At the BLYP level, L12 Cu3Ag (Pm-3m) shows a ΔH_f of 0.1 eV/atom.

According to DFT-PBEsol, LuNb2Al4 (#139) has a cell volume per atom of 18 A^3/atom.